DFT results

DFT-HSE06 run on CsVP2S7 (C2), germanium-on-phosphorus substitution (Ge_{P}), 1 in 6 finished: computed largest energy gap near the Fermi level = 1.623 eV, computed electronic gap between occupied and empty levels = 1.623 eV, total spin magnetic moment of the cell = 5 μ_B, largest atomic spin magnetic moment = 1.838 μ_B
DFT-PBEsol run on layered hexagonal MgMoN2, sodium-on-magnesium substitution (Na_{Mg}), 1 in 8 finished: ΔE_sub = 1.98 eV
SevenNet-l3i5 (machine-learned potential) run on full-Heusler TiMn2Ge, (1 1 0) slab, 8.2 Å film finished: γ_surf = 1.66 J/m^2
HISS+SOC run on BaAg2Al (R-3m), (10-10) slab, 7.9 Å film finished: density of states within about 0.2 eV of the Fermi energy = 0.497 states/eV per atom
DFT-HSE06 run on Ta3Pt4 (I4/mmm), (1 1 0) slab, 9.5 Å film (remark: doubtful: it includes the strain energy of another functional's geometry) finished: γ_surf = 2.10 J/m^2
DFT (LDA) run on Cs2ScCoBr6 (P-3m1), (10-10) slab, 19.7 Å film finished: largest atomic spin magnetic moment = 1.965 μ_B
DFT-PBEsol run on MgSn5 (P-62m), (10-10) slab, 14.8 Å film finished: workfunction = 4.16 eV
DFT-r2SCAN run on ordered In0.625Ga0.375Te (I4/mmm), neutral indium vacancy (V_{In}) (site 1 of 2), 32-atom cell finished: mean outward NN displacement Δr around the defect = 0.039 Å, maximum atomic displacement in the host lattice = 0.051 Å
DFT (LDA) run on Y5SnSe4 (I4/m), (1 0 0) slab, 18.3 Å film finished: workfunction = 3.26 eV
WC run on AlNbC2 (R-3m), (11-20) surface, 6.2 Å film finished: workfunction = 4.21 eV
optPBE-vdW run on Hf2Nb2Zn (I4/mmm) finished: density of states within about 0.2 eV of the Fermi energy = 1.028 states/eV per atom
r2SCAN50 run on Cs2UO2Cl4 (C2/m) finished: computed largest energy gap near the Fermi level = 7.897 eV, computed electronic gap between occupied and empty levels = 7.897 eV
HISS run on NaLi2CrO4 (I-42m) finished: largest atomic spin magnetic moment = 0.875 μ_B
DFT (LDA) run on tetragonal SiS2, chromium-on-silicon substitution (Cr_{Si}), 1 in 8 finished: computed largest energy gap near the Fermi level = 1.284 eV, computed electronic gap between occupied and empty levels = 0.000 eV
DFT-r2SCAN run on Fe3As (P63/mmc), (0001) slab, 8.4 Å film finished: net spin moment = 2.09 μB per atom
r2SCAN+rVV10 run on AgSe2NbO7 (Cmcm), aluminum-on-selenium substitution (Al_{Se}), 1 in 8 (remark: doubtful: it includes the strain energy of another functional's geometry) finished: ΔE_sub = -4.02 eV
DFT (LDA) run on Pd2Zn5, (100) film, about 13 Å thick finished: density of states within about 0.2 eV of the Fermi energy = 0.347 states/eV per atom
DFT-PBEsol run on Ta4RhCo (P4/mcc) finished: computed VBM–CBM gap = 0.00 eV
MACE-MPA-0 (machine-learned potential) run on NiCuAl4 (P-3m1) finished: GH = 33.70 GPa, modulus of elasticity (Hill average) = 90.67 GPa, second-order elastic constant C11 = 121.8 GPa, second-order elastic constant C12 = 77.09 GPa, second-order elastic constant C13 = 72.03 GPa, second-order elastic constant C33 = 215.6 GPa
mBEEF run on RbTlIn2Cl4 (P2/m) (remark: doubtful) finished: hole conductivity effective mass (directional harmonic mean) = 0.543 mₑ
DFT-r2SCAN run on MnTe (I-4m2), selenium-on-tellurium substitution (Se_{Te}), 1 in 16 finished: ΔE_sub = -0.63 eV
PET-OMat-S (machine-learned potential) run on Ta3NbNi16Al4 (P-43m) (remark: doubtful: the cell and its end members may not have kept one structure) finished: mixing energy relative to NbNi4Al and TaNi4Al in the F-43m structure = -0.187 meV/atom
HISS run on Cr4AgZnTe5Se3 (Cm) finished: largest atomic spin magnetic moment = 3.344 μ_B
r2SCAN+rVV10 run on NbNiB2 (Pnma) finished: mean atomic volume = 9.5 Å³/atom
DFT-PBEsol run on GaAl5N5P (Cm), neutral nitrogen vacancy (V_{N}) (site 5 of 5), 36-atom cell (remark: doubtful: two programs disagree under PBEsol) finished: total spin magnetic moment of the cell = 1 μ_B
DFT-HSE06 run on Ti3MoSi4 (Pmmm) finished: density of states within about 0.4 eV of the Fermi energy = 0.403 states/eV per atom
DFT-r2SCAN run on Cu2ZnSiSe2Te2 (Fmm2), neutral zinc vacancy (V_{Zn}), 32-atom cell, from the pure elements (remark: doubtful: it includes the strain energy of another functional's geometry) finished: E_form = 1.07 eV
DFT-PBEsol run on Ru2Co3Ni2 (Cm), neutral nickel vacancy (V_{Ni}) (next to 6 Co, 2 Ni and 4 Ru), 28-atom cell finished: mean outward NN displacement Δr around the defect = -0.029 Å, maximum atomic displacement in the host lattice = 0.064 Å
DFT-r2SCAN run on CdHg3Te4 (Pmn21), I substituting for Te (site 2 of 3), 1 in 16 finished: ΔE_sub = 0.24 eV
r2SCAN+D3(BJ)-ATM run on Ca2HgBr6 (C2/m), 2D sheet, 4 layers finished: electron effective mass = 0.49 mₑ
N12 run on ThPtIn (P-62m), (10-10) slab, 19.5 Å film (remark: doubtful: it includes the strain energy of another functional's geometry) finished: γ_surf = 1.59 J/m^2
DFT-HSE06 run on SrHfO3 (Cmcm), silver-on-strontium substitution (Ag_{Sr}) (4-fold site), 1 in 8 finished: ΔE_sub = 7.60 eV